First-principles data

formula & case & functional & remark & result \\
\hline
low-density amorphous InGaZnO$_{4}$ (mass density 4.75 g/cm³) containing an H_i defect & mean over samples & DD-PBE0 & a learned potential made the glass; the activation energy is too high, to judge by measurements & long-range migration barrier from the lowest-energy site, charge state +1 1.65 eV \\
an O vacancy in amorphous In-Zn oxide (In:Zn = 5:1) & 174-atom sample no. 7 & r2SCAN & a learned potential made the glass; not checked against measurements; the highest saddle's energy is only estimated; corrected for the glass's own relaxation & long-range migration barrier from the lowest-energy site, charge state +2 0.93 eV \\
missing oxygen atom in amorphous In-Ga-Zn oxide with In, Ga and Zn in the atomic ratio 1:3:2 & 168-atom sample no. 3 & r2SCAN & a learned potential made the glass; not checked against measurements & long-range migration barrier from the lowest-energy site, charge state +2 1.32 eV \\
an O vacancy in amorphous Ga-Zn oxide (Ga:Zn = 5:1) & 174-atom sample no. 1 & HSE06 & a learned potential made the glass; not checked against measurements; corrected for the glass's own relaxation; a lower path may be missing & long-range migration barrier from the lowest-energy site, charge state +2 1.96 eV \\
O-vacancy defect in amorphous Ga$_{2}$O$_{3}$ & 180-atom sample no. 1 & HSE06 (relaxed in HSE06) & a learned potential made the glass; not checked against measurements & long-range migration barrier from the lowest-energy site, charge state +2 2.03 eV \\
H interstitial in amorphous In$_{2}$O$_{3}$ & 180-atom sample no. 7 & HSE06 & a learned potential made the glass; the activation energy is too high, to judge by measurements & long-range migration barrier from the lowest-energy site, charge state +1 1.30 eV \\
V_O in a-In-Zn-O (In:Zn = 1:2) & 156-atom sample no. 1 & HISS & a learned potential made the glass; not checked against measurements & long-range migration barrier from the lowest-energy site, charge state +2 1.27 eV \\
a-In-Zn-O (In:Zn = 2:1) containing an H_i defect & 168-atom sample no. 3 & HSE06 (relaxed in HSE06) & a learned potential made the glass; the activation energy is too high, to judge by measurements; the highest saddle's energy is only estimated & long-range migration barrier from the lowest-energy site, charge state +1 1.76 eV \\